First-principles data

Calculations on V$_{5}$W$_{2}$Mo$_{4}$ (space group C2/m) with r²SCAN yield a d$_{NN}$(V–Mo) of 2.61 Å and a d$_{NN}$(V–W) of 2.64 Å.
Calculations on Nb4W3Mn (space group P4/mmm) with r²SCAN yield a d$_{NN}$(Nb–Mn) of 2.75 Å and a d$_{NN}$(Nb–W) of 2.77 Å.
Calculations on WTe$_{2}$ (space group C2/m) with r²SCAN+rVV10 yield a d$_{NN}$(W–Te) of 2.71 Å.
With r²SCAN+rVV10, we obtain for Hf2VSe6 (space group C2/m) a d$_{NN}$(V–Se) of 2.55 Å and a d$_{NN}$(Hf–Se) of 2.61 Å.